{"formula": "InP(100)/BaGeO3(001) interface", "xc": "r2SCAN+rVV10", "work of separation [J/m²]": 0.761, "shortest distance across [Å]": 2.17, "interface dipole [eV]": 1.56}
{"formula": "Sr3BiN(110)/rhombohedral Al2O3(01-12) interface", "xc": "r2SCAN+rVV10", "work of separation [J/m²]": 1.50, "shortest distance across [Å]": 1.76, "interface dipole [eV]": -2.27}
{"formula": "HoAs(100)/bcc W(100) interface, lattice match 3", "xc": "r2SCAN+rVV10", "work of separation [J/m²]": 2.76, "shortest distance across [Å]": 2.57, "contact potential [eV]": -0.281}
{"formula": "MgPSe3(0001)/Ge(111) interface", "xc": "r2SCAN+rVV10", "work of separation [J/m²]": 0.322, "shortest distance across [Å]": 3.15, "interface dipole [eV]": -0.330}
{"formula": "TmTl(110)/HfS3(001) interface", "xc": "r2SCAN+rVV10", "remark": "this method failed a lab check: work of separation", "work of separation [J/m²]": 1.84}
{"formula": "bcc W(110)/HoS(100) interface", "xc": "r2SCAN+rVV10", "work of separation [J/m²]": 2.24, "shortest distance across [Å]": 2.56, "contact potential [eV]": 2.46}
{"formula": "HoHg(111)/Ru(0001) interface", "xc": "r2SCAN+rVV10", "work of separation [J/m²]": 3.23, "shortest distance across [Å]": 2.68, "contact potential [eV]": -2.21}
{"formula": "Im-3m Mo(100) on P63mc GaN(10-10)", "xc": "r2SCAN+rVV10", "remark": "this method failed a lab check: work of separation", "work of separation [J/m²]": 2.98}
{"formula": "TaN(11-20) [P-6m2]/Nb5Si3(100) interface, lattice match 4", "xc": "r2SCAN+rVV10", "work of separation [J/m²]": 3.82, "shortest distance across [Å]": 2.11, "contact potential [eV]": 0.703}
{"formula": "VH2(111)/Rh(111) interface", "xc": "r2SCAN+rVV10", "work of separation [J/m²]": 3.72, "shortest distance across [Å]": 1.74, "contact potential [eV]": -0.769}
{"formula": "BaSiO3(001)/Sn2S3(001) interface", "xc": "r2SCAN+rVV10", "work of separation [J/m²]": 0.401, "shortest distance across [Å]": 2.13, "interface dipole [eV]": -1.49}
{"formula": "P-6m2 WC(10-10) on Fm-3m KH(100)", "xc": "r2SCAN+rVV10", "remark": "this method failed a lab check: work of separation", "work of separation [J/m²]": 0.416}
{"formula": "BaF2(110)/Si(110) interface, lattice match 4", "xc": "r2SCAN+rVV10", "work of separation [J/m²]": 0.537, "shortest distance across [Å]": 1.68, "interface dipole [eV]": -1.81}
{"formula": "CuTe(001)/Ga(111) interface", "xc": "r2SCAN+rVV10", "work of separation [J/m²]": 0.647, "shortest distance across [Å]": 2.74, "contact potential [eV]": 0.411}
{"formula": "P63/mmc SrIn2P2(0001) on I41/amd YPO4(100)", "xc": "r2SCAN+rVV10", "work of separation [J/m²]": 0.852, "shortest distance across [Å]": 2.26, "interface dipole [eV]": 0.222}
{"formula": "Pt(111)/Cu2GeTe3(101) interface", "xc": "r2SCAN+rVV10", "work of separation [J/m²]": 2.24, "shortest distance across [Å]": 2.33, "contact potential [eV]": 1.27}
{"formula": "LaCu2(0001)/Ru7B3(0001) interface", "xc": "r2SCAN+rVV10", "work of separation [J/m²]": 3.88, "shortest distance across [Å]": 2.40, "contact potential [eV]": -0.371}
{"formula": "NdRhO3(100)/ZnO(10-10) interface", "xc": "r2SCAN+rVV10", "work of separation [J/m²]": 1.86, "shortest distance across [Å]": 1.94, "interface dipole [eV]": -0.224}
{"formula": "R-3m NaLuS2(10-11) on I4/mmm Bi2O2Se(101), fit 2", "xc": "r2SCAN+rVV10", "work of separation [J/m²]": 0.559, "shortest distance across [Å]": 2.26, "interface dipole [eV]": -0.00789}
{"formula": "Ir2P(100)/ZrMo2(111) interface, lattice match 3", "xc": "r2SCAN+rVV10", "work of separation [J/m²]": 6.33, "shortest distance across [Å]": 2.53, "contact potential [eV]": 0.551}
{"formula": "YB4(110)/PrMg(100) interface", "xc": "r2SCAN+rVV10", "work of separation [J/m²]": 3.86, "shortest distance across [Å]": 2.69, "contact potential [eV]": 2.03}
{"formula": "Cmc21 MoP2(111) on R-3m TlSbTe2(0001)", "xc": "r2SCAN+rVV10", "remark": "this method failed a lab check: work of separation", "work of separation [J/m²]": 0.537}
{"formula": "PdS(001)/SnTe(100) interface", "xc": "r2SCAN+rVV10", "work of separation [J/m²]": 1.21, "shortest distance across [Å]": 2.56, "interface dipole [eV]": 0.797}
{"formula": "Fm-3m PbS(100) on F-43m InAs(100)", "xc": "r2SCAN+rVV10", "work of separation [J/m²]": 0.705, "shortest distance across [Å]": 2.75, "interface dipole [eV]": -0.486}
{"formula": "SiTe2(0001)/Ni3P(110) interface", "xc": "r2SCAN+rVV10", "work of separation [J/m²]": 1.04, "shortest distance across [Å]": 2.46, "contact potential [eV]": -0.399}
{"formula": "I4/mmm VNi3(112) on F-43m GaN(110)", "xc": "r2SCAN+rVV10", "remark": "this method failed a lab check: work of separation", "work of separation [J/m²]": 3.22}
{"formula": "NbAs(101)/CaSnF6(01-12) interface", "xc": "r2SCAN+rVV10", "remark": "this method failed a lab check: work of separation", "work of separation [J/m²]": 0.732}
{"formula": "Rh(100)/monoclinic BiVO4(010) interface", "xc": "r2SCAN+rVV10", "remark": "this method failed a lab check: work of separation", "work of separation [J/m²]": 1.59}
{"formula": "Fm-3m MgS(100) on F-43m InAs(110)", "xc": "r2SCAN+rVV10", "work of separation [J/m²]": 0.292, "shortest distance across [Å]": 2.93, "interface dipole [eV]": -0.0352}
{"formula": "CdGeAs2(101)/cubic CdSe(110) interface", "xc": "r2SCAN+rVV10", "work of separation [J/m²]": 0.591, "shortest distance across [Å]": 2.57, "interface dipole [eV]": -0.484}
{"formula": "W(110)/CaO(001) (rock salt structure) stack", "xc": "r2SCAN+rVV10", "remark": "this method failed a lab check: a work of adhesion's change between two substrates", "work of separation [J/m²]": 1.12, "work of adhesion (at most twice the metal's surface energy) [J/m²]": 1.12, "contact angle [degrees]": 136}
{"formula": "ZrSe3(001)/NaCl(100) interface", "xc": "r2SCAN+rVV10", "work of separation [J/m²]": 0.211, "shortest distance across [Å]": 3.61, "interface dipole [eV]": -0.00453}